First-principles data

crystal & symmetry & functional & HSE06 birefringence & index of refraction calculated with HSE06 \\
\hline
Y$_2$Si$_3$O$_3$N$_4$ & P$\bar{4}$2$_1$m & HSE06, on the structure from r2SCAN, of the electrons alone, at long wavelengths & 0.005 & 2.004 \\